Calculated properties

| Compound | Space group | Case | Method | Result | measured |
|---|---|---|---|---|---|
| ordered ZnS0.625Se0.375 | #156 | - | Stillinger-Weber (force field) | volume 21.0 Å³ per atom | - |
| barium titanium oxide | #38 | -0.75% equibiaxial strain in (010) | GW (G₀W₀@PBE) | calculated band gap 3.61 eV | unstrained BaTiO3 (perovskite, P4mm): band gap = 3.3 eV (approximate) |
| titanium(IV) oxide | #154 | +2.4% equibiaxial strain in (0001) | DFT (PBE) | energy relative to the unstrained cell 4.996 meV/atom; mean in-plane stress, positive in tension 1.689 GPa | - |
| Mo2Nb2CN3 | #139 | at 10 GPa | SCAN | density of states within about 0.2 eV of the Fermi level 0.540 states/eV per atom | - |